Calculated properties

H interstitial in amorphous In-Si-Zn-O (In:Si:Zn = 3:1:2), mean over samples, Fermi level at the conduction band minimum, against ½H2
functional: r²SCAN
remark: a learned potential made the glass; the activation energy is too high, to judge by measurements on In-Ga-Zn oxides
formation energy of the most stable site plus percolation barrier for migration, charge +1: 0.07 eV

interstitial H in amorphous In-Si oxide (In:Si = 14:1), mean over samples, Fermi level at the conduction band minimum, against ½H2
functional: HSE06 (relaxed in HSE06)
remark: a learned potential made the glass; the activation energy is too high, to judge by measurements on In-Ga-Zn oxides
formation energy of the most stable site plus percolation barrier for migration, charge +1: -0.21 eV

H interstitial in amorphous In-Ga-Zn-O (In:Ga:Zn = 2:1:3), mean over samples, Fermi level at the conduction band minimum, against ½H2
functional: r²SCAN
remark: a learned potential made the glass; the activation energy is too high, to judge by measurements
formation energy of the most stable site plus percolation barrier for migration, charge +1: -0.10 eV

H at an interstitial site in amorphous In-Ga oxide (In:Ga = 1:2 at. ratio), realization no. 7 of the 180-atom cell, electron chemical potential at the CBM, atomic reference ½H2
functional: DD-PBE0
remark: a learned potential made the glass; the activation energy is too high, to judge by measurements
formation energy of the most stable site plus percolation barrier for migration, charge +1: 0.81 eV

interstitial H in amorphous In-Sn-Zn oxide (In:Sn:Zn = 4:1:1), 150-atom sample no. 3, Fermi level at the conduction band minimum, against ½H2
functional: HSE06
remark: a learned potential made the glass; the activation energy is too high, to judge by measurements on In-Ga-Zn oxides
formation energy of the most stable site plus percolation barrier for migration, charge +1: -0.35 eV

interstitial H in amorphous In-Sn oxide (In:Sn = 5:1), 155-atom sample no. 6, Fermi level at the conduction band minimum, against ½H2
functional: DD-PBE0
remark: a learned potential made the glass; the activation energy is too high, to judge by measurements on In-Ga-Zn oxides
formation energy of the most stable site plus percolation barrier for migration, charge +1: -0.19 eV

H at an interstitial site in amorphous In-Ga oxide (In:Ga = 1:1 at. ratio), realization no. 5 of the 180-atom cell, electron chemical potential at the CBM, atomic reference ½H2
functional: HSE06 (relaxed in HSE06)
remark: a learned potential made the glass; the activation energy is too high, to judge by measurements
formation energy of the most stable site plus percolation barrier for migration, charge +1: 0.26 eV

H at an interstitial site in amorphous Ga-Zn oxide (Ga:Zn = 1:5 at. ratio), realization no. 7 of the 150-atom cell, electron chemical potential at the CBM, atomic reference ½H2
functional: HSE06 (relaxed in HSE06)
remark: a learned potential made the glass; the activation energy is too high, to judge by measurements
formation energy of the most stable site plus percolation barrier for migration, charge +1: 0.39 eV

H at an interstitial site in amorphous In-Ge oxide (In:Ge = 5:1 at. ratio), realization no. 1 of the 155-atom cell, electron chemical potential at the CBM, atomic reference ½H2
functional: HSE06
remark: a learned potential made the glass; the activation energy is too high, to judge by measurements on In-Ga-Zn oxides
formation energy of the most stable site plus percolation barrier for migration, charge +1: -0.17 eV

interstitial H in amorphous In-Sn oxide (In:Sn = 9:1), 153-atom sample no. 3, Fermi level at the conduction band minimum, against ½H2
functional: HSE06
remark: a learned potential made the glass; the activation energy is too high, to judge by measurements on In-Ga-Zn oxides
formation energy of the most stable site plus percolation barrier for migration, charge +1: -0.24 eV